## monoclinic AgAsS₂ in Cm
DFT-PBE results
formation energy: -0.06 eV/atom

## NiZrF6 in Fm-3m
DFT (r2SCAN) results
formation energy: -3.35 eV/atom